{"formula": "rock salt ZnSe", "xc": "DFT-PBEsol", "near-Fermi-level density of states (DOS, window half-width ≈ 0.4 eV) [states/eV per atom]": 0.376}
{"formula": "Ti3Ta2Nb2Ru7", "sg": "#6", "case": "V(Ta)⁰ (site 1 of 2), 28 atoms per supercell", "xc": "DFT-PBEsol", "near-Fermi-level density of states (DOS, window half-width ≈ 0.4 eV) [states/eV per atom]": 0.624}
{"formula": "ZrAu2 (100)", "sg": "#139", "case": "7.1 Å thick film", "xc": "DFT (LDA)", "near-Fermi-level density of states (DOS, window half-width ≈ 0.2 eV) [states/eV per atom]": 0.860}
{"formula": "BaTi4O6", "sg": "#123", "case": "V(O)⁰ (6-fold site), 33 atoms per supercell, pure elements as reference", "xc": "DFT-HSE06", "remark": "doubtful: it includes the strain energy of another functional's geometry", "formation energy E_f [eV]": 5.61}
{"formula": "1T-PtS2", "xc": "HSE06+D3(BJ)", "shear modulus (VRH average) [GPa]": 54.26, "E_VRH [GPa]": 127.9, "elastic stiffness constant C11 [GPa]": 266.3, "elastic stiffness constant C12 [GPa]": 72.81, "elastic stiffness constant C13 [GPa]": 36.12, "elastic stiffness constant C33 [GPa]": 37.20}
{"formula": "CaPtP (11-20)", "sg": "#187", "case": "4.0 Å thick film", "xc": "vdW-DF", "remark": "doubtful: it includes the strain energy of another functional's geometry", "E_surf [J/m^2]": 1.10}
{"formula": "TlSbO4 (100)", "sg": "#65", "case": "10.3 Å thick film", "xc": "DFT-PBEsol", "E_surf [J/m^2]": 1.60}
{"formula": "BaAu3Ge", "sg": "#12", "case": "Ag(Au) (4-fold site), site fraction 1/18", "xc": "SevenNet-l3i5 (machine-learned potential)", "energy of substitution [eV]": 0.39}
{"formula": "layered LiRhO2 (11-20)", "sg": "#166", "case": "9.1 Å thick film", "xc": "vdW-DF2", "remark": "doubtful: it includes the strain energy of another functional's geometry", "E_surf [J/m^2]": 1.93}
{"formula": "GeSi4O10", "sg": "#22", "xc": "DFT-HSE06", "cell parameter a [Å]": 10.17, "lattice parameter b [Å]": 10.17, "lattice parameter c [Å]": 12.54}
{"formula": "Ba2MgF6 (10-10)", "sg": "#164", "case": "5.0 Å thick film", "xc": "r2SCAN+SOC", "CBM depth below vacuum [eV]": 0.33}
{"formula": "MgGa2Se2Te2", "sg": "#5", "xc": "DFT-r2SCAN", "θD from the mean sound velocity [K]": 213.5}